DFT results

| crystal | space group | system | method | result | experiment |
|---|---|---|---|---|---|
| Cu2CdSiTeS3 | Pmn21 | - | DFT-r2SCAN | heat of formation -0.51 eV/atom | - |
| KRhCd3 | Cmmm | - | DFT-r2SCAN | cell volume per atom 26.5 Å³/atom | - |
| Fe13Zn3 | Pm-3m | double counting: fixed, bands: r2scan, kelvin: 600 | r2SCAN+DMFT at 600 K with a fixed double counting, paramagnetic | gap in the paramagnetic DMFT spectral function 0.0 eV; largest screened local moment along one axis from paramagnetic DMFT 2.23 μB; largest single-axis instantaneous local moment from dynamical mean-field theory 2.55 μB | - |
| Ti5Si3 | P63/mcm | - | DFT-r2SCAN | ρ 4.38 g/cm³; formation energy with respect to competing phases -37 meV atom⁻¹; cohesive energy 5.48 eV/atom; density of states at the Fermi energy 0.49 per eV per atom | density = 4.31 g/cm³ (hexagonal) |
| MgCdSi2P4 | I-4 | (110) surface | DFT-r2SCAN | surface energy σ 0.86 J/m2 | - |
| (114)-oriented La3Ni4Si4 surface | Immm | ISPIN = 1 | DFT-r2SCAN | surface energy σ 1.14 J/m2 | - |
| LiIn | Fd-3m | - | r2SCAN+rVV10 | shear modulus G 20.8 GPa; Young's modulus E 53.5 GPa | - |
| (211)-oriented GdNi7O12 surface | Im-3 | - | DFT-r2SCAN | surface energy σ 1.52 J/m2 | - |
| Na2MnO3 | C2/m | - | DFT-HSE06 | calculated electronic band gap 3.86 eV | - |
| C15 ZrW2 | - | - | DFT-r2SCAN | heat of formation -0.14 eV/atom | - |
| BaCa2Sb2 | P-3m1 | - | r2SCAN+rVV10 | ρ 3.98 g/cm³; formation energy with respect to competing phases -34 meV atom⁻¹; cohesive energy 3.73 eV/atom | - |
| MnP2O7 | P63/m | - | r2SCAN+U | calculated minimum direct band gap 2.51 eV | - |
| MgHgSn2P4 | I-4 | - | DFT-HSE06 | total magnetic moment per atom 0.00 μB/atom | - |
| CaGa3 | Pm-3m | - | DFT-r2SCAN | shear modulus G 40 GPa; Young's modulus E 94 GPa | - |
| Ag2SiS3 | P21/c | - | TASK | TASK-calculated energy separation between the lowest direct gap and the fundamental gap 0.21 eV | - |
| cristobalite-type BPO4 | I-4 | - | DFT-HSE06 | calculated electronic band gap 9.59 eV | - |
| (010)-oriented Fe3Pt4Al surface | Pmmm | - | DFT-r2SCAN | surface energy σ 2.15 J/m2 | - |
| Heusler LiNi2Ge | Fm-3m | - | DFT-r2SCAN | cell volume per atom 11.1 Å³/atom | - |
| (010)-oriented Al4CO4 surface | Cmc21 | - | r2SCAN+rVV10 | surface energy σ 1.60 J/m2 | - |
| (0001)-oriented FeCo3Ni3 surface | P63/m | - | DFT-r2SCAN | surface energy σ 2.27 J/m2 | - |
| (0001)-oriented InSiTe3 surface | P-31m | - | r2SCAN+rVV10 | valence band maximum below the vacuum level 5.43 eV | - |
| Li6CuGa2 | R-3m | (11-23) surface | DFT-r2SCAN | work function 3.00 eV | - |
| Ti3Zn2N | P4132 | - | DFT-PBEsol | ρ 6.20 g/cm³; formation energy with respect to competing phases 53 meV atom⁻¹; density of states at the Fermi energy 1.00 per eV per atom | - |
| CsNbSBr4 | C2 | - | r2SCAN+rVV10 | cell volume per atom 32.2 Å³/atom | - |